DFT results

At the TASK on r²SCAN geometries level, S-doped InSb (F-43m, 9.0×10²⁰ cm⁻³, 6.25% of Sb sites substituted) (neutral dopants in a periodic supercell, lattice constants fixed at the undoped r2SCAN+rVV10 values, without SOC) (remark: the same calculation in HSE06 missed its lab check) shows a Burstein–Moss shift of the undoped host at the same electron concentration in the rigid-band approximation of 1.219 eV, an optical effective mass of the undoped host in the rigid-band approximation at the same electron concentration of 0.215 mₑ and an unscreened plasma energy of the undoped host in the rigid-band approximation at the same electron concentration of 2.40 eV.